Computed values

Compound	Symmetry	System	Functional	Remark	Result
B20 ruthenium monosilicide	-	point defect Te_Si	HSE06	an unsure finite-size correction; spin-orbit coupling matters here, and is left out; a less sure level; a level near a band edge may be too shallow; a charge may not be stable; this method missed its lab check	double donor level (2+/+) above Ev 0.36 eV; double donor level (2+/+) below Ec 0.39 eV; donor level (+/0) above Ev 0.51 eV; donor level (+/0) below Ec 0.24 eV
lithium rhodium boride Li₂Rh₃B₂	Pbam, no. 55	geometry optimized at the r²SCAN level, axis convention c < a < b	r2SCAN with spin–orbit coupling	-	specific Sharvin conductance, (111) plane 0.360 ×10¹⁵ S/m²
the gas-phase reaction RhI3 → RhI2 + I	-	-	CCSD(T)//PBE0-D3(BJ)	not checked against measurements; a large T1 diagnostic; the program warned about an electronic state; a ground state's spin is unsure	reaction enthalpy at 298 K 196.0 kJ/mol
a-InGaZnO₄ at a low density of 5.24 g/cm³	-	Ga atom (bonded to 5 O; 3.93 Å from the defect) at an O vacancy holding one H (charge +1; as H on metal; the missing O was bonded to 1 In, 1 Ga and 1 Zn; nearest metals In at 2.1 Å, Zn at 2.4 Å, Ga at 3.3 Å, In at 3.5 Å and Zn at 3.7 Å)	r2SCAN	such values missed their lab check; a learned potential made the glass; includes a lasting rearrangement of the glass	⁷¹Ga quadrupolar coupling constant C_Q 17.5 MHz; quadrupolar asymmetry parameter ηQ 0.60
CH₃C(O)CHCCHC* dissociation to CH₂C(O)CHCCHC* + H* at the (111) surface of iridium	-	-	harmonic transition-state theory on optB88-vdW//rev-vdW-DF2	the same calculation in rev-vdW-DF2 missed its lab check on barriers	log10 kf(200 °C) in s⁻¹ 4.1; log10 kf(300 °C) in s⁻¹ 5.5; log10 kf(400 °C) in s⁻¹ 6.5; log₁₀(k_−1/s⁻¹), reverse step, per site with θ = 1 for each reacting adsorbate, T = 300 °C 4.7
an isolated pair of neutral Ne and Ta atoms	-	lowest electronic state found, head-on collision, by centre-of-mass energy	scalar-relativistic ωB97M-V	not checked against measurements	apsis of the collision at 1000 eV 0.510 Å; apsis of the collision at 3000 eV 0.349 Å
N2 adsorbed on Mo/Si-terminated tetragonal MoSi2(110)	-	-	detailed balance with unit sticking on rev-vdW-DF2	this method missed its lab check on binding energies	log10 k_des (s⁻¹) at 200 °C 5.2; log10 k_des (s⁻¹) at 300 °C 6.9; log10 k_des (s⁻¹) at 400 °C 8.1
bare Ni(111) substrate	-	ordered monolayer of the thiol C4H10S (R-SH → RS* + ½ H2, R = butyl), Γ = 3.85 molecules nm⁻², 1/cell	rev-vdW-DF2	not checked against measurements	ΔE_rxn per molecule (vs uncoated surface + gas, negative if favourable) -1.93 eV; grafting energy per unit area from the vapour onto the ungrafted surface (negative = favourable) -7.4 eV/nm²; work function of the bare surface 5.37 eV
polar orthorhombic (Pca21) ZrO2 with Si on 3.12% of the cation sites and uncompensated vacancies on 1.56% of the O sites	-	stress-free, one quasi-random Zr31SiO63 cell, single domain, axis 1 the long one and 3 along the polarization as counted from fluorite	r2SCAN+rVV10	not checked against measurements	stiffness tensor element c11 350 GPa; stiffness tensor element c22 366 GPa; stiffness tensor element c33 358 GPa; stiffness tensor element c23 122 GPa; stiffness tensor element c13 104 GPa; stiffness tensor element c12 134 GPa
Sc₂O₃ (amorphous)	-	one H2O molecule	r2SCAN+rVV10	not checked against measurements; a learned potential made the glass; for the intact gas, which may also react with the glass	median lowest-site insertion energy E_ins (5 cells, free-gas reference, negative = bound) -0.18 eV; ΔE_sol with ZPE (most stable site, relative to the free gas, < 0 if bound, median of 5 cells) -0.10 eV
reaction AlF* → Al* + F* on the Al/Rh-terminated RhAl(110) surface	-	-	rev-vdW-DF2	this method missed its lab check	Ea from the adsorbed reactant 1.56 eV; ETS − E(gas-phase reactant) -1.33 eV
diamond cubic silicon	Fd3̄m, no. 227	As_Si–Fᵢ, charge +1, spin 1/2, about Cs symmetry, nucleus: F with 2 Si at 1.73 to 1.84 Å, part of the defect, 1.84 Å from the atom with the most spin	DD-PBE0 on HSE06 geometries	this charge is never the stable one; probably depends on the cell's size; rough, as it's sensitive to the k-mesh	isotropic ¹⁹F hyperfine coupling constant 204 MHz; anisotropic hf coupling A_aniso of ¹⁹F (A∥ = A_iso + 2A_aniso) 6.33 MHz
SiF₂N(CH₃)₂* -> SiFN(CH₃)₂* + F* on IrSi(011) with Si termination, in the b < a < c setting	-	-	RPBE//rev-vdW-DF2	-	Ea from the adsorbed reactant 0.75 eV
amorphous oxide with a metal composition of In:Ga:Zn = 1:4:1	-	Ga atom (neighbours O at 1.88, 1.95, 1.96 and 2.21 Å; H at 1.53 Å; nearest metal Ga at 3.05 Å; 1.53 Å from the defect) at an O vacancy holding two H (charge 0; as two H on metals; the missing O was bonded to 1 In and 2 Ga; nearest metals Ga at 2.1 Å, Ga at 2.4 Å, In at 2.5 Å, Ga at 2.9 Å and Ga at 3.3 Å)	LAK on r2SCAN geometries	such values missed their lab check; a learned potential made the glass	⁷¹Ga quadrupolar coupling constant C_Q -28.5 MHz; quadrupolar asymmetry parameter ηQ 0.60
self-trapped-hole peroxide center with net charge +2 in amorphous In-Zn mixed oxide ([In]:[Zn] = 1:5)	-	location: within a few Å of O (VBM site), original bonds: Zn 1.89 Å, Zn 1.91 Å, Zn 1.93 Å, Fermi level: CBM, reference: defect-free film	DD-PBE0	a learned potential made the glass; not checked against measurements, and a related check on crystals missed; one site in one model	formation energy at charge +2 3.91 eV
isolated Mn⁰–Cd⁰ atom pair	-	collision treated classically, repulsive wall only, lowest state found, as a function of relative translational energy	scalar-relativistic r2SCAN	not checked against measurements	momentum-transfer cross section at 100 eV 4.34 Å²; momentum-transfer cross section at 300 eV 2.61 Å²; momentum-transfer cross section at 1000 eV 1.41 Å²; momentum-transfer cross section at 3000 eV 0.753 Å²
a free-standing (011) film of 12 cation layers cut from polar orthorhombic (Pca21) HfO2	-	polar axis c, with 3 H2O taken up on each face and 1 × (H⁺ taken off on the positive face and H⁺ added on the negative face) per 37 Å² cell	r2SCAN+rVV10	not checked against measurements	tensile surface stress along the 5.22 Å in-plane lattice vector (compression negative) -0.62 N/m; in-plane surface stress normal to the 5.22 Å lattice vector (positive = tensile) 1.19 N/m; shear surface stress abs(f12) (axis 1 along the 5.22 Å lattice vector) 0.02 N/m
Gd-doped tetragonal (P42/nmc) ZrO₂ with Gd on 6.25% of cation sites and compensating vacancies on 1.56% of O sites	-	film constrained in plane to the (111) net of the polar phase, biaxially strained by -3%, own lowest-energy orientation, alloy modeled by one Zr₃₀Gd₂O₆₃ SQS	HSE06 on r2SCAN+rVV10 geometries	not checked against measurements; the tetragonal cell is distorted, and is tetragonal only on average; 4f levels left out	calculated band gap (counting any defect levels) 5.60 eV
vacuum-separated HfO₂ (001) slab containing 6 cation layers and constructed from the monoclinic structure (space group P21/c)	-	2×1 cell, bare, doped with 2 Gd for Hf and 1 O vacancy per 53 Å² cell, dopants in the middle layers	r2SCAN+rVV10	not checked against measurements; the doped film is only metastable	average ECN of Gd 6.25; average bond length around gadolinium 2.282 Å; average q_Bader(Gd) 2.12 e; shortest interatomic distance d(Gd–Gd) 5.98 Å; distance from the O vacancy to the nearest Gd atom 2.01 Å; bond-vector change averaged over bonds far from the dopants 0.09 Å
titanium nitride (TiN)	Fm3̄m, no. 225	slip by 1/2[11̄0] on the (110) plane, 2% biaxial tensile strain in the plane	PBEsol on r2SCAN geometries	not checked against measurements	unstable stacking-fault energy, relaxed only along the normal 1420 mJ/m²
hydroxylated (101) surface of α-cristobalite SiO₂ with 4.9 single silanol groups nm⁻²	-	etch step (*CH2)(*O)2SiF + H2O(g) → (*O)2SiF(OH) + *CH3 (H2O breaking the Si-C back bond; CH2 in place of one of the site's O neighbours), 1.63 nm² surface cell	HSE06-D3(BJ)//r2SCAN+rVV10	not checked against measurements	adsorption energy before reaction (negative if bound) -0.59 eV; reaction energy with the separated reactants as the zero of energy 0.03 eV
amorphous In-Ga oxide (In:Ga = 3:1)	-	O atom (bonded to 4 In; 2.71 Å from the defect) at an O vacancy (charge +2; the missing O was bonded to 4 In and 1 Ga; nearest metals Ga at 2.2 Å, In at 2.2 Å, In at 2.4 Å, In at 2.5 Å and In at 2.6 Å)	HSE06 on r2SCAN geometries	such values missed their lab check; a learned potential made the glass; includes a lasting rearrangement of the glass	nuclear quadrupole coupling constant C_Q of ¹⁷O 3.11 MHz
aqueous oxidation of the Si-Ge bond of SiH2(GeH3)-GeH3 (a cluster model of SiGe) by peracetic acid with HF	-	3 extra explicit H2O, preassociated etchant at 1 mol/L, concerted oxidation	ωB97M-V/SMD//B3LYP-D4	this method missed its lab check; the change with temperature is unreliable; ωB97M-V's barriers for Ge and SiGe are far above those from measured etch rates	Gibbs free energy of activation ΔG‡ at 80 °C for the greatest climb from the reactants or any previously reached minimum 128.8 kJ/mol; log10 of the pseudo-first-order Eyring rate constant per bond in s⁻¹ at 80 °C and 1 mol/L preassociated etchant -6.2
C14 Laves phase CaCd₂	-	cell and coordinates from the r²SCAN meta-GGA	r2SCAN with spin–orbit coupling	-	average Fermi velocity 6.83 ×10⁵ m/s